{"compound": "β-TeO₃", "system": "Pd_Te center, on 1 of 8 sublattice sites", "method": "r²SCAN", "net μ_spin per cell [μ_B]": 1.999, "largest local magnetic moment (spin contribution) [μ_B]": 0.352}
{"compound": "1T-TiS₂", "system": "Fe_Ti center, Fe doping level: 25%", "method": "PBEsol+SOC", "remark": "doubtful: the moment doesn't fit the electron count, so bands are partly filled on this k-mesh", "net μ_spin per cell [μ_B]": 1.89, "largest local magnetic moment (spin contribution) [μ_B]": 1.757, "maximum absolute m_orb over all atomic sites [μ_B]": 0.093}
{"compound": "ZrSSe", "space_group": "P63mc", "system": "neutral Se vacancy, 24-atom cell", "method": "rVV10", "remark": "doubtful: the moment doesn't fit the electron count, so bands are partly filled on this k-mesh", "net μ_spin per cell [μ_B]": 1.755, "largest local magnetic moment (spin contribution) [μ_B]": 0.228}
{"compound": "Al₃P₂As", "space_group": "P3m1", "system": "Si_As center, on 1 of 4 sublattice sites", "method": "revTPSS", "remark": "doubtful: the moment doesn't fit the electron count, so bands are partly filled on this k-mesh", "net μ_spin per cell [μ_B]": 0.556, "largest local magnetic moment (spin contribution) [μ_B]": 0.093}